EuMoF6 (space group No. 148) was studied in r2SCAN+U, where its m(Eu) equals 6.10 Bohr magnetons and its m(Mo) equals 1.61 Bohr magnetons.
Within r2SCAN+rVV10, Cs2NpO2Cl4 (space group No. 12) is found to have a m(Np) of 0.82 Bohr magnetons and a m(O) of -0.04 Bohr magnetons.